Simulation summary

At the phonons at Γ and the response to a field (r2SCAN+rVV10) level, wurtz-stannite Cu₂MgSiS₄ shows a static permittivity, as AMSET was given it of 8.0 and a polar phonon's effective energy of 46 meV.
At the r2SCAN with the coupling to phonons level, CaPdSi [P2₁/c, #14] shows a Sommerfeld coefficient γ in r2SCAN, with any correction for spin-orbit coupling of 4.07 mJ/(mol K²).
At the DFT-r2SCAN level, the (20-25) surface of Ho₂RuZn₃ [R-3m, #166] shows a surface energy of 1.51 J/m2.
According to DFT-r2SCAN, Zr₄BN₃ [Pm-3m, #221] has a bulk modulus of 234 GPa.